DFT results

Al4B3As7 (space group Imm2)
functional: r²SCAN
lattice parameter along the a axis: 3.709 Å
unit cell dimension b: 25.99 Å
c lattice constant: 5.427 Å
crystal density: 4.220 g cm⁻³
avg. NN distance r_NN: 2.213 Å